A (11-2) slab of Ba2BiSbO6 (C2/m) was studied in r2SCAN meta-GGA, where its ionization potential equals 5.50 eV.